Computed values

We ran r2SCAN with independent particles and HSE06's gap, at 589 nm on rutile TiO$_2$ (space group P4$_2$/mnm, tetragonal) and found that its birefringence Δn at 589 nm for a photon energy below the direct gap is 0.201 and its sub-direct-gap refractive index n(589 nm) is 2.57.

When B1 MgSe is calculated with DFT-HSE06, the ε$_s$ is 17.9.

We ran DFT-r2SCAN on Ba2PdV2O8 (space group C2/m) and found that its ρ is 4.45 g cm⁻³, its signed distance to the hull of all other phases (positive above) is 35 meV per atom and its cohesive energy per atom is 5.72 eV/atom.

When ordered BeTe$_{0.8}$Se$_{0.2}$ (space group R3m, rhombohedral) (temperature: 300) is calculated with Boltzmann equation in PET-MAD, on a structure that the potential relaxed and DFT didn't, the κ$_C$/(κ$_P$ + κ$_C$) at 300 K (phonon BTE, ML potential) is 1.61 %, the relative contribution of four-phonon processes to the scattering of heat-carrying modes at 300 K, from the Boltzmann transport equation with a machine-learned potential is 10.2 %, the Λ$_{50}$ at 300 K (phonon BTE, MLIP) is 119.7 nm, the phonon thermal conductivity along a at 300 K from the BTE with MLIP force constants is 42.01 W/(m·K), the b-axis lattice thermal conductivity at 300 K (machine-learned interatomic potential, phonon BTE) is 42.01 W/(m·K) and the c-axis lattice thermal conductivity at 300 K from the Boltzmann transport equation with a machine-learned potential is 25.74 W/(m·K).

We ran AMSET (on r2SCAN's bands) on InSbS$_3$ (space group Pnma, orthorhombic) (wavelength: 355, thickness: 2000, diameter: 80, bias: 5, gap: HSE06, bands: semilocal) and found that its μ$_e$ in the photodiode is 30.1 cm² V⁻¹ s⁻¹ and its mobility μ$_p$ of holes in the photodiode material is 5.2 cm² V⁻¹ s⁻¹.

When ScAsSe2S (space group Pnma) is calculated with r2SCAN+rVV10, the E$_f$ is -1.10 eV/atom.

We ran r2SCAN, of the electrons alone, at long wavelengths on Ca$_7$Si$_{16}$O$_{39}$ (space group R$\bar{3}$, rhombohedral) and found that its linear birefringence is 0.089 and its refractive index n is 1.498.

When the (11-21) surface of BaAg3AlSi (space group P-6m2) is calculated with DFT-PBEsol, the surface energy per unit area is 0.65 J/m².

We ran r2SCAN, with independent particles on Ta$_9$WRe$_3$Ru$_2$ (space group I4mm, tetragonal) and found that its 248 nm k value of the film is 2.96 and its film refractive index at 248 nm is 2.76.

We ran r2SCANh, of the electrons alone, at long wavelengths on CaTi3O7 (space group C2/c) and found that its refractive index n is 2.282 and its linear birefringence is 0.069.

We ran DFT-r2SCAN on CdZnI4 (space group P-43n) and found that its G is 3 GPa and its modulus of elasticity is 7 GPa.

We ran DFT-r2SCAN on BeScAlTiO$_6$ (space group P2$_1$2$_1$2$_1$, orthorhombic) (temperature: 300) and found that its LTC in the direction of easiest heat flow at 300 K from the phonon Boltzmann equation at the r2SCAN level is 9.55 W/(m·K), its average LTC at 300 K excluding isotope scattering, from r2SCAN Boltzmann transport calculations is 9.21 W/(m·K), its 4-phonon to total scattering rate ratio for heat-carrying modes (phonon BTE, r2SCAN, 300 K) is 2.5 %, its r2SCAN BTE mean free path Λ$_{50}$ at 50% thermal conductivity accumulation at 300 K is 55.8 nm, its lattice thermal conductivity along the a axis at 300 K from the Boltzmann transport equation with r2SCAN is 8.33 W/(m·K) and its BTE-calculated b-direction phonon thermal conductivity κ$_{ph}$ at 300 K in r2SCAN is 9.55 W/(m·K).

When ZnAl$_2$Zr$_7$N$_{11}$ (space group Pm, monoclinic) is calculated with DFT-r2SCAN, the E$_f$ is -1.64 eV/atom.

When Li$_{17}$Mg$_5$Pd$_7$Ge$_7$Te$_4$ (space group R3m, rhombohedral) is calculated with r2SCAN+rVV10, the G is 29 GPa and the modulus of elasticity is 75 GPa.

As measured, Ag2SiO3 (orthorhombic, P212121) has a density of 6070 kg/m³. When Ag$_2$SiO$_3$ (space group P2$_1$/c, monoclinic) is calculated with DFT-r2SCAN, the ρ is 6.04 g cm⁻³, the signed distance to the hull of all other phases (positive above) is 36 meV per atom and the cohesive energy per atom is 4.71 eV/atom.

We ran DFT-HSE06 on Ca$_2$(O$_2$)F$_2$ (space group C2/m, monoclinic) and found that its calculated band gap is 4.90 eV.